## amorphous SiO2 with 4.1 Si-CH3 per nm², O atom (in C2H4O2; bonded to C, and to Si of the surface) of reacted acetic acid (turned into C3H7O2 (with CH3 from the slab, on Si)), coverage 0.69 per nm²
PBEsol ΔSCF on r²SCAN+rVV10 geometries results
remark: its lab check passed, but had no case like this; one small patch, and a learned potential made the glass; other products may be lower
O 1s binding energy (referenced to the vacuum level of the adsorbate-free surface, calibrated to one measured line): 536.79 eV
O 1s core-level shift with respect to the substrate line: -0.52 eV

## (1̄11)-oriented monoclinic HfO₂ after surface hydroxylation (2.3 × 10¹⁴ terminal and 2.3 × 10¹⁴ bridging OH groups/cm²), surface O atom (bonded to 3 Hf, and to Hf of the adsorbate; 1.3 Å below the adsorbate-free surface's top heavy atom) beside the adsorbed product of the step O-H* + Hf(NEtMe)4 → O-Hf(NEtMe)3* + HNEtMe, at a coverage of 0.76/nm²
PBEsol ΔSCF on r²SCAN+rVV10 geometries results
remark: its lab check passed, but had no case like this; the product may have lower forms
O 1s binding energy (referenced to the vacuum level of the adsorbate-free surface, calibrated to one measured line): 535.24 eV
O 1s core-level shift with respect to the substrate line: -0.11 eV

## Ir(111), with a quarter layer of O in fcc hollows (2×2), O atom (in C5MoO5; bonded to C; O-C 1.15 Å; one of 2 alike) of reacted Mo(CO)6 (split into C5MoO5 (on Ir and O) and CO (on Ir)), coverage 0.98 per nm²
PBEsol ΔSCF on r²SCAN+rVV10 geometries results
remark: its lab check passed, but had no case like this; other products may be lower
Fermi-referenced O 1s XPS binding energy calibrated to a single measured peak: 531.84 eV

## hydroxylated α-Al2O3(0001), with 15.3 bridging OH per nm², surface O atom (bonded to Al, and to Mo of the adsorbate; 0.6 Å above the adsorbate-free surface's top heavy atom) beside the adsorbed product of the step O-H* + MoCl5 → O-MoCl4* + HCl, coverage 0.73 per nm²
r²SCAN ΔSCF on r²SCAN+rVV10 geometries results
remark: its lab check passed, but had no case like this; the product may have lower forms
O 1s binding energy (referenced to the vacuum level of the adsorbate-free surface, calibrated to one measured line): 536.04 eV
O 1s core-level shift with respect to the substrate line: 1.80 eV
initial-state component of the O 1s binding energy shift with respect to the substrate line: 2.85 eV
final-state term of ΔEB(O 1s) relative to the substrate peak: -1.05 eV

## hydroxylated monoclinic ZrO2(-111), with 2.3 terminal OH, 2.3 bridging OH and 2.3 H2O per nm², surface O atom (bonded to H and 2 Zr; donating an H bond to O; 1.0 Å below the surface's top heavy atom; one of 3 alike)
PBEsol ΔSCF on r²SCAN+rVV10 geometries results
remark: its lab check passed, but had no case like this
EB(O 1s) (E_vac = 0, calibrated to one experimental line): 536.10 eV
O 1s core-level shift with respect to the substrate line: 1.45 eV

## OH-terminated amorphous InGaZnO₄ (6.9 OH nm⁻²), O atom (in CH3O; bonded to C, and to Ga of the surface; accepting an H bond from O) of reacted MeOH (split into CH3O (on Ga) and H (on O)), at a coverage of 0.86/nm²
HSE06 ΔSCF on r²SCAN+rVV10 geometries results
remark: its lab check passed, but had no case like this; one small patch, and a learned potential made the glass; the surface is metastable, as it has a lower form; other products may be lower
O 1s binding energy (referenced to the vacuum level of the adsorbate-free surface, calibrated to one measured line): 536.00 eV
O 1s core-level shift with respect to the substrate line: 1.46 eV